Calculated properties

Crystal; Space group; Method; States at the Fermi level per eV per atom of its element (Mo 4d); States at the Fermi level per eV per atom of its element (Ni 3d); States at the Fermi level per eV per atom of its element (Pt 5d); States at the Fermi level per eV per atom of its element (N 2p)
molybdenum nickel platinum nitride (Mo3NiPtN); P213; r2SCAN meta-GGA; 0.32; 0.34; 0.18; 0.070